DFT results

HSEsol gives In6PAs5 (space group Pm) a calculated largest gap near E_F of 0.425 eV and a calculated HOMO-LUMO gap of 0.425 eV. PBE+D3(BJ) predicts that TiSeTe (space group P3m1) has a volume of 22.9 A^3/atom. PBE gives Zn₃SSeTe(010) (space group #8) (8.2 Å film) an average nearest-neighbor distance of 2.389 angstrom, a separation of the film's two opposite outermost atomic planes of 6.924 angstrom and a shortest interatomic distance of 2.287 angstrom. r2SCAN predicts that hcp Al (space group #194) (remark: doubtful) has a DOS within ~0.4 eV of E_F of 0.410 states/eV per atom. PBEsol gives an Al_{Si} center (site 1 of 2) in BaSrSi₄ (space group #10) (1 in 16) a unit-cell edge length a of 5.082 angstrom, a b-axis length of 4.049 angstrom, a cell length c of 6.987 angstrom, a mean dopant–neighbour distance over the 3 closest atoms of 2.442 angstrom and a relative change in volume per atom of 0.631 %. r2SCAN predicts that N substituting for C in TiNbC2 (space group R-3m) (1 in 14) has a substitutional energy of -1.50 eV. r2SCAN gives a Hf_{W}⁰ center in HfTiW₄ (space group #216) (24-atom cell, from the pure elements) (remark: doubtful: it includes the strain energy of another functional's geometry) a ΔE_f of 0.75 eV. LDA predicts that the (101̄1) surface plane of melonite (NiTe₂) (11.1 Å film) (remark: doubtful: it includes the strain energy of another functional's geometry) has a surface energy σ of 0.56 J/m². PBEsol gives MnP-type IrSi(001) (9.4 Å film) a DOS within ~0.2 eV of E_F of 0.534 states/eV per atom. PBEsol gives a Pd_{Zn}⁰ center in PdZnAl₄ (space group #166) (24-atom cell) an average outward displacement of the defect's nearest neighbors of -0.035 angstrom and a maximum atomic displacement in the host lattice of 0.036 angstrom. r2SCAN predicts that AlNbO₄ (space group #4) has a volume of 9.8 A^3/atom. r2SCAN predicts that a Nᵢ⁰ center in Zr₆CN₅ (space group #10) (24-atom cell, from the pure elements) (remark: doubtful: it includes the strain energy of another functional's geometry) has a ΔE_f of 2.92 eV. r2SCAN gives CsRbSnCl₆ (space group #216) an ε(0) of 6.2. r²SCAN+SOC gives the (110) surface of WCuAl4 (space group Cmme) (4.5 Å film) a WF of 4.37 eV. optB88-vdW gives Na₂TaNbS₆ (space group #146) a hole effective mass m_h* harmonically averaged over directions of 0.965 m_0. PBEsol gives N substituting for C (site 1 of 3) in Ge2Si3C3Sn2 (space group P3m1) (1 in 9) a unit-cell edge length a of 3.600 angstrom, a cell length c of 14.81 angstrom, an average nearest-neighbor distance at the doped site of 1.818 angstrom and a relative change in volume per atom of 0.154 %. PBE0@PBE predicts that ZnSiN₂(112̄0) (space group #160) (7.7 Å film) has an E_vac − E_CBM of 3.68 eV. r2SCAN gives Sr₂GaTaO₆(100) (space group #87) (5.5 Å film) an ionization energy of 5.11 eV. PBE gives MnSTe (space group Pca21) a net spin moment of 0.38 μB per atom. PBE gives a La_{Rh}⁰ center in LaRh₃B₂ (space group #191) (36-atom cell, from the pure elements) a ΔE_f of 3.32 eV. PBE gives B27 TiSi(001) (12.5 Å film) a surface energy σ of 2.43 J/m². PBE+D3(BJ) gives BaSi₂(112̄0) (space group #191) (8.2 Å film) a WF of 3.25 eV. MACE-MPA-0 (machine-learned potential) predicts that In₁₀Al₂AsPSb₁₀ (space group #1) has a longitudinal sound speed in the polycrystalline material of 3.636 km/s, an aggregate shear-wave velocity V_S of 1.891 km/s and a Debye temperature from elastic constants of 195.3 K. HSE06 predicts that a two-dimensional structure of IrO₂ (remark: doubtful) has a WF of 7.33 eV. rigid-ion Morse (force field) gives MgZnSi₂O₆ (space group #8) an arithmetic mean of the Voigt and Reuss shear moduli of 81.64 GPa, a VRH Young's modulus of 205.9 GPa and a highest Γ-point phonon frequency of the simulation cell of 925.5 1/cm. PBEsol predicts that a slab model of the (112̄0) surface of PdAu (about 7 Å thick ({110} on the underlying cubic axes), with Pt for the outermost Pd) has an average nearest-neighbor distance of 2.703 angstrom, a vertical height h between the lowest and highest atoms of 5.652 angstrom and a nearest-neighbour separation between a substitutional atom and the host film of 2.626 angstrom. LDA gives the (100) surface of Rb2PdTe2 (space group Immm) (4.0 Å film) a surface energy σ of 0.55 J/m². HSE06 gives the (10-10) surface of In5GaN6 (space group P31m) (15.6 Å film) an ionization energy of 5.68 eV. PBEsol gives Mg₂CdZnO₄(110) (space group #99) (4.4 Å film) a calculated E_g of 1.48 eV. rev-vdW-DF2 predicts that Pt3S2Se4 (space group P3m1) has a DOS within ~0.4 eV of E_F of 0.268 states/eV per atom. r2SCAN gives a Bi_{Re} center in MoReS₂Te₂ (space group #44) (1 in 4) a DOS within ~0.4 eV of E_F of 0.404 states/eV per atom. r²SCAN+D3(BJ)-ATM gives MoSSe (space group Pnma) a volume of 19.6 A^3/atom.